{"formula": "tetrataenite (NiFe)", "case": "(110)-oriented surface, slab thickness = 3.6 Å", "xc": "PBE", "work function [eV]": 4.62}
{"formula": "(001) Ge1 Pt2 Si1 surface", "sg": "P21, monoclinic", "case": "slab thickness = 10.9 Å", "xc": "r²SCAN+D3(BJ)-ATM+SOC", "density of states within about 0.2 eV of the Fermi level [states/eV per atom]": 0.333}
{"formula": "BiSb5Te9", "sg": "Cm", "case": "sheet, 1 layer", "xc": "r²SCAN", "electron affinity [eV]": 4.19}
{"formula": "ReW2MoTe8", "sg": "Pm", "xc": "r²SCAN+rVV10", "density of states within about 0.4 eV of the Fermi level [states/eV per atom]": 0.352}
{"formula": "zirconium diselenide (ZrSe2)", "case": "sheet", "xc": "PBE+rVV10L", "electron affinity [eV]": 5.56}
{"formula": "Br6 Ge1 Mg1", "sg": "R3, rhombohedral", "case": "sheet, 2-layer stack", "xc": "PBE+D3(BJ)", "calculated band gap [eV]": 1.49}
{"formula": "alpha-quartz SiO2", "sg": "P3121", "case": "N substituting for O, 1 in 18", "xc": "mBJ", "net spin moment of the cell [μB]": 1, "largest spin moment on one atom [μB]": 0.610}
{"formula": "cadmium zinc aluminum oxide (CdZnAl4O8)", "sg": "F-43m, cubic", "case": "neutral Al-site vacancy, 28 atoms per supercell, pure elements as reference", "xc": "PBEsol", "formation energy [eV]": 11.49}